{"compound": "CdHg5S2Se4", "space_group": "P1", "method": "MACE-MPA-0 (machine-learned potential)", "cell volume per atom [A^3/atom]": 29.6}
{"compound": "Al4 As3 P1", "space_group": "Pmm2, orthorhombic", "system": "-4.5% uniaxial strain along [001]", "method": "GFN1-xTB (tight binding)", "cell volume per atom [A^3/atom]": 21.3}
{"compound": "Mo1 Ta2 Ti1", "space_group": "P4/mmm, tetragonal", "method": "WC", "cell volume per atom [A^3/atom]": 16.8}
{"compound": "Be1 Cd2 O3", "space_group": "Imm2, orthorhombic", "system": "-2.4% biaxial strain in the (001) plane", "method": "DFT-HSE06", "cell volume per atom [A^3/atom]": 12.1}